Computed values

DFT-PBE gives Al2CdBeZr2 in No. 63 an energy of formation of -0.3 eV/atom.